formula	symmetry	theory	shear modulus (Hill average) [GPa]	Young's modulus (Hill average) [GPa]	Poisson's ratio (Hill average)	longitudinal speed of sound in a polycrystal [km/s]	transverse speed of sound in a polycrystal [km/s]	elastic Debye temperature [K]
ordered Zn0.5Hg0.5S	Cm	Stillinger-Weber (force field)	22.13	60.24	0.361	4.070	1.899	226.1